DFT results

r²SCAN run on AlInGaBSb4 [Pm, no. 6] finished: average Sb nearest-neighbor distance = 2.430 angstrom